DFT results

r2SCAN molecular dynamics gives the recoil ejection of SiH3 from the surface of Si(111), with one H on each top Si atom, then modified (added H: 5.2 per nm²) (3.931 eV of recoil energy imparted along the outward normal to the entire SiH3 moiety, attached via 1 Si–Si bond with its Si lying 0.55 Å beneath the topmost atom, 1.15 nm² simulation cell, 0 K, single run) a magnetic moment within the SiH3's atomic spheres (at 10.56 fs) of 0.00 μB, a magnetic moment within the SiH3's atomic spheres (at 23.3 fs) of 0.00 μB, a magnetic moment within the SiH3's atomic spheres (at 38.7 fs) of 0.00 μB, a magnetic moment within the SiH3's atomic spheres (at 58.5 fs) of 0.21 μB and a magnetic moment within the SiH3's atomic spheres (at 87.1 fs) of 0.27 μB.